DFT (LDA) gives barium oxide (BaO) (space group P63/m) an energy relative to the rock-salt phase of 165.5 meV/atom.
DFT-PBEsol gives Cd2MgS2Te (space group P3m1) a formation enthalpy of -0.72 eV/atom.
SevenNet-l3i5 (machine-learned potential) predicts that Cu2SnSiS4 (space group I-42m) (remark: without LO-TO splitting) has a maximum zone-center phonon frequency (no LO-TO splitting) of 463 1/cm.
r2SCAN+D3(BJ) gives AtCl3 (space group Cmc21) (remark: without LO-TO splitting) a maximum zone-center phonon frequency (no LO-TO splitting) of 319 1/cm.
PET-OMat-S (machine-learned potential) gives In7Sn2 (space group P-31m) (+1.6% biaxial strain in the (11-20) plane) a softest optical mode frequency at q = 0 (negative if unstable) of 17.54 1/cm.
MACE-MPA-0 (machine-learned potential) predicts that ScZrGa4 (space group F-43m) has a softest optical mode frequency at q = 0 (negative if unstable) of 65.92 1/cm.
vdW-DF-cx gives Mg2LaPd2 (space group I4/mmm) (remark: doubtful: it includes the strain energy of another functional's geometry) a formation enthalpy of -0.62 eV/atom.
DFT-r2SCAN predicts that Ni4Mg3In5 (space group P-43m) has a formation enthalpy of -0.12 eV/atom.
HSE12s gives MgZnY4Sc2N2 (space group I4/mmm) a mean atomic volume of 20.9 Å³ per atom.
DFT-r2SCAN predicts that ZnCd5S4Se2 (space group Cm) has a formation enthalpy of -0.81 eV/atom.
HSEsol predicts that RhZr2 (space group I4/mcm) has a density of states within about 0.4 eV of the Fermi energy of 0.834 states/eV per atom.
OFR2 gives TaMo (space group Fd-3m) a formation enthalpy of -0.09 eV/atom.